Within r²SCAN+rVV10, the etch step (*O)3SiF + MeOH(g) → (*O)2SiF(OCH3) + *OH (MeOH breaking the Si-O back bond) on amorphous SiO2 with 4.1 OH per nm² (at the Si that starts bonded to F at 1.58, O at 1.60, O at 1.61 and O at 1.63 Å, whose 1.63 Å bond breaks, 1.45 nm² cell) (remark: this method missed its lab check on barriers; one patch of a glass that a learned potential made; one site of one small amorphous model; the reference surface relaxed to a lower form; the surface is metastable, as it has a lower form) is found to have a ΔE‡ relative to the adsorbed reactants of 1.42 eV, an energy of the transition state with respect to the infinitely separated reactants of 0.75 eV and an energy barrier for the reverse reaction of 1.92 eV.
The reaction O-H* + MoO2Cl2 → O-MoOCl2(OH)* on silicon (100)-(2×1) surface in which every dimer carries one OH group and one hydrogen atom (OH always on the same side of the row) (supercell area of 1.18 nm²) was studied in optB88-vdW//r²SCAN+rVV10 (remark: r2SCAN+rVV10 missed its lab check on barriers; a higher saddle may lie on the way; an unconfirmed saddle), where its transition-state energy relative to the adsorbed state equals 1.07 eV and its energy of the transition state with respect to the separated reactants equals 0.09 eV.